Task: estimate the r²SCAN+rVV10 result for the reaction AlMe2(OiPr) → AlMe(OiPr)* + Me* (AlMe2(OiPr) = isopropoxodimethylaluminium) at a full inhibitor layer of aniline (bound by aniline → C6H6N* + ½ H2; 2.7 per nm²) on W(110) (clean surface) (1.48 nm² supercell) (remark: an unconfirmed saddle; the inhibitors move aside, over an unknown barrier).
Answer: Bader charge of the reacting W atom at the transition state 0.22 e, Bader charge of the reacting Al atom at the transition state 2.19 e and Bader charge of the reacting C atom at the transition state -0.65 e